Relaxed structures from a DFT study of the aqueous cleavage of the Ge-Ge bond of Ge(OH)-Ge at a corner of a ten-atom cage cut from germanium and capped with H, as on a (111) face (a cluster model of germanium) by OH⁻; 3 further explicit waters

They can include metastable forms and fragments. Learned potentials proposed many of the starting structures.

The reactants' complex (10 Ge, 23 H and 5 O atoms, charge -1, singlet), relaxed in B3LYP-D4 in a continuum of water:
38
pbc="F F F"
O -0.577 1.663 -2.037
Ge -0.091 0.467 -0.793
Ge -1.702 -1.383 -0.715
Ge -1.048 -3.019 0.978
Ge 1.163 -3.903 0.437
Ge 2.791 -2.085 0.375
Ge 2.858 -1.007 2.565
Ge 0.658 -0.105 3.117
Ge -0.954 -1.937 3.165
Ge -0.014 1.522 1.422
Ge 2.128 -0.445 -1.31
O -0.132 4.108 -1.281
O -2.878 4.245 -0.708
O 0.492 1.159 -4.371
O -3.169 1.852 -2.145
H -2.154 1.745 -2.119
H -3.126 -0.848 -0.403
H -1.798 -2.077 -2.1
H -2.076 -4.183 1.02
H 1.126 -4.634 -0.929
H 1.585 -4.956 1.492
H 4.195 -2.659 0.037
H 3.918 0.123 2.572
H 3.296 -2.03 3.645
H 0.713 0.572 4.515
H -2.356 -1.407 3.558
H -0.551 -2.97 4.248
H -1.399 2.116 1.789
H 0.979 2.715 1.419
H 3.18 0.694 -1.37
H 2.127 -1.104 -2.716
H 0.414 4.05 -0.483
H -1.903 4.302 -0.834
H -3.106 3.408 -1.173
H 1.094 0.417 -4.211
H 0.081 1.345 -3.464
H -0.263 3.139 -1.575
H -3.504 1.112 -1.616

The products' complex (10 Ge, 23 H and 5 O atoms, charge -1, singlet), relaxed in B3LYP-D4 in a continuum of water:
38
pbc="F F F"
O -0.426 -0.384 -3.187
Ge -0.83 0.529 -1.601
Ge -2.23 -1.082 -0.379
Ge -0.901 -2.961 0.454
Ge 1.334 -2.904 -0.527
Ge 2.528 -0.894 0.175
Ge 2.649 -0.804 2.609
Ge 0.414 -0.835 3.589
Ge -0.741 -2.865 2.885
Ge -0.834 1.163 2.97
Ge 1.396 1.088 -0.709
O -1.719 1.936 -2.16
O -0.196 3.6 -3.425
O -2.51 3.444 -0.148
O 0.783 1.432 -4.913
H 0.112 -1.172 -3.006
H -3.003 -0.413 0.781
H -3.296 -1.609 -1.375
H -1.598 -4.289 0.048
H 1.223 -2.929 -2.075
H 2.128 -4.171 -0.12
H 3.973 -0.944 -0.394
H 3.407 0.474 3.051
H 3.458 -2.011 3.147
H 0.541 -0.835 5.136
H -2.158 -2.917 3.511
H 0.03 -4.098 3.42
H -2.253 1.14 3.583
H -0.118 2.433 3.483
H 1.325 2.193 0.369
H 2.233 1.668 -1.879
H -0.978 1.283 1.445
H -0.796 2.959 -2.898
H 0.465 3.904 -2.786
H -2.113 3.033 0.635
H -2.207 2.857 -0.913
H 0.395 0.726 -4.346
H 0.514 2.258 -4.45

An intermediate (10 Ge, 23 H and 5 O atoms, charge -1, singlet), relaxed in B3LYP-D4 in a continuum of water:
38
pbc="F F F"
O 1.578 1.501 2.422
Ge 0.23 0.672 1.491
Ge 0.064 1.772 -0.7
Ge 0.598 0.294 -2.569
Ge 2.246 -1.353 -1.846
Ge 1.247 -2.887 -0.234
Ge -0.788 -3.875 -1.154
Ge -2.462 -2.147 -1.616
Ge -1.415 -0.818 -3.388
Ge -3.069 -0.775 0.387
Ge 0.705 -1.706 1.833
O -1.214 1.197 2.525
O 1.245 4.235 2.093
O 3.957 0.565 1.4
O -1.471 3.889 2.281
H 1.527 2.483 2.318
H -1.357 2.367 -0.833
H 1.053 2.965 -0.668
H 1.225 1.177 -3.683
H 3.491 -0.65 -1.243
H 2.76 -2.155 -3.069
H 2.28 -3.989 0.129
H -1.306 -4.923 -0.131
H -0.399 -4.686 -2.422
H -3.611 -2.921 -2.352
H -2.372 0.28 -3.927
H -1.017 -1.669 -4.625
H -3.936 -1.957 1.039
H -4.33 -0.112 -0.352
H 1.884 -1.765 2.836
H -0.52 -2.338 2.531
H -1.986 0.74 2.12
H 0.256 4.191 2.125
H 1.452 4.368 1.155
H 3.113 0.921 1.772
H 3.696 0.157 0.559
H -1.45 2.899 2.367
H -1.904 4.054 1.43
